Hg₂Na₂Te₃ (#199) was studied in HSE06+D3, where its net magnetic moment equals 0.00 μB/atom. K₂Rb₂O₃ (#10) was studied in a learned potential, harmonic, on a structure that the potential relaxed and DFT didn't, where its lowest optical phonon at Γ (negative if imaginary) by a learned potential equals 57 cm⁻¹, its highest phonon at Γ without the LO shift by a learned potential equals 811 cm⁻¹, its lowest phonon among the waves that double the cell (negative if imaginary) by a learned potential equals -11 cm⁻¹, its most imaginary phonon (negative, or 0 if there is none) by a learned potential equals -11 cm⁻¹ and its top of the phonon spectrum by a learned potential equals 813 cm⁻¹. Within r²SCAN+rVV10, ZnCuAsSe₄ (#82) is found to have a density of 5.45 g/cm³ and a cohesive energy of 3.10 eV/atom. La2Hf2N7 (C2/m) was studied in r²SCAN, where its largest atomic moment equals 0.30 μB, its magnetisation equals 0.00 T and its lead of parallel spins over the best other order equals -11.7 meV per magnetic atom.